Computed values

r²SCAN predicts that SrMg6Al2 (#123) (+1.5% biaxial strain in (001), no Poisson relaxation) has a mean distance to the nearest neighbour of 2.958 Å, a shortest distance from Sr to its first shell of neighbours of 3.560 Å and a longest distance from Sr to its first shell of neighbours of 3.764 Å.
MACE-MPA-0 (machine-learned potential) gives BaCu2O3 (#65) a bulk modulus of 84 GPa.
r²SCAN predicts that Cr2Ir3 (#139) has a computed band gap of 0.00 eV.
HSE06+D3(BJ) gives F (#12) a computed smallest direct gap of 6.560 eV.
r²SCAN gives Rh3Ni3Ru2Al8 (#123) (P4/mmm-ordered, unlike-pair fraction 67%) a density of states within about 0.4 eV of the Fermi level of 0.360 states/eV per atom and an energy relative to the P4/mmm order with 50% unlike pairs of 12.41 meV/atom.
GGA-PBEsol gives Tl2GeTe (#122) a volume of 34.5 Å³/atom.
GGA-PBEsol predicts that rutile SnO2 (#136) (+3% biaxial strain in (100), no Poisson relaxation) (remark: doubtful: two programs disagree under PBEsol) has an energy relative to the unstrained cell of 29.21 meV/atom.
r²SCAN gives BiNiO3 (#161) (+2% strain applied along the [0001] axis) a volume of 11.4 Å³/atom.
HSE06@PBE predicts that Cs3Cl2Br (#187) (+1.6% strain applied along the [0001] axis) has a computed band gap of 5.63 eV.
MACE-MPA-0 (machine-learned potential) gives ScCo5 (#191) an elastic constant C44 of 60.89 GPa, a Poisson's ratio (Hill average) of 0.323, a longitudinal speed of sound in a polycrystal of 5.988 km/s, a transverse speed of sound in a polycrystal of 3.060 km/s and an elastic Debye temperature of 433.7 K.
DFT-LDA predicts that SrCuSe2 (P4/mmm) (remark: doubtful: it includes the strain energy of another functional's geometry) has a formation energy of -0.96 eV/atom.
DFT-LDA predicts that TiTa3 (#225) has a volume of 16.8 Å³/atom.
SevenNet-l3i5 (machine-learned potential) predicts that Ti2CoNiSi4 (#6) (remark: doubtful: it relaxed to a cell whose proportions differ from the given one's by over 8%) has a formation energy of -0.55 eV/atom.
mBEEF gives In4SiS4 (Cc) a computed band gap of 0.79 eV.
r²SCAN predicts that TaTiSi4 (#13) (biaxially strained by +1.5% in the (100) plane) has a computed band gap of 0.00 eV.
HSE gives Ba2YInAg2S2Se4 (#12) (-0.75% strain applied along the [100] axis) a volume of 25.6 Å³/atom.
WC gives SnPtS2Te2 (#44) (+1% strain applied along the [010] axis) a density of states within about 0.4 eV of the Fermi level of 0.248 states/eV per atom.
PET-OMAD-S (machine-learned potential) gives LaY3Si4 (#38) (Amm2-ordered, unlike-pair fraction 50%) an energy relative to the Amm2 order with 39% unlike pairs of -19.20 meV/atom.
r²SCAN predicts that CeCoGeH (P4/nmm) (-0.8% biaxial strain in the (110) plane) has a strain normal to the (110) plane of 0.448 %.
rVV10 gives C9H3Br2NO2S (#15) a shear modulus (Hill average) of 5.48 GPa, a Young's modulus (Hill average) of 14.51 GPa and a Poisson's ratio (Hill average) of 0.324.
rev-vdW-DF2 predicts that TiNb3S8 (P-3m1) (-3% biaxial strain in the (0001) plane, other dimensions held) has a density of states within about 0.4 eV of the Fermi level of 0.447 states/eV per atom, an energy relative to the unstrained cell of 24.00 meV/atom and a mean in-plane stress, positive in tension of -6.749 GPa.
GGA-PBEsol predicts that MgCdSTe (#160) has an elastic constant C13 of 31.81 GPa, an elastic constant C33 of 77.19 GPa, an elastic constant C44 of 12.30 GPa, a Poisson's ratio (Hill average) of 0.355, a longitudinal speed of sound in a polycrystal of 3.903 km/s and a transverse speed of sound in a polycrystal of 1.852 km/s.
optPBE-vdW gives Mn2AlB2 MAB phase (#65) (+2.4% biaxial strain in (100), no Poisson relaxation) a net magnetic moment of 0.18 μB/atom.
rev-vdW-DF2 predicts that N3Cl (#36) (under an applied pressure of 4 GPa) has a mean electron effective mass of 1.12 m_e.